Computed values

formula  space group  case  functional  remark  quadrupolar coupling constant of ⁹¹Zr [MHz]
monoclinic ZrO₂  P2₁/c  point defect Fe(Zr), charge -1, spin 5/2, about C1 symmetry, nucleus: Zr with 7 O at 2.03 to 2.31 Å, 3.83 Å from the atom with the most spin  r2SCAN on HSE06 geometries  not checked against measurements  -24.8